formula & space group & case & functional & result \\
\hline
Sr₂Pd₄CuSb₃ (strontium palladium copper antimonide) & P-4m2 & neutral Sr vacancy, Sr-rich & r²SCAN & E_f (unrelaxed) 3.91 eV; change in total magnetic moment 0.0 μB \\
cuprite (copper(I) oxide) & - & Zn-on-Cu substitution paired with a Zn-on-Cu substitution & HSE & net spin magnetic moment m_s at defect charge +2 0 μB; net spin magnetic moment m_s at defect charge +1 1 μB; net spin magnetic moment m_s at defect charge 0 0 μB \\